At the DFT-r2SCAN level, MoTiBa2O6 (Fm-3m) shows a crystal density of 6.572 g/cm^3, a mean nearest-neighbor separation of 2.174 angstrom, an a of 8.041 angstrom and a ⟨d⟩ from the Ti site to its 6 NNs of 2.015 angstrom.

According to SevenNet-l3i5 (machine-learned potential), Al6N5As (R3) ((0001) biaxial strain, ε = -0.5%) has a total energy per atom referenced to zero strain of 0.650 meV atom⁻¹ and a mean biaxial stress (tension positive) of -1.722 GPa.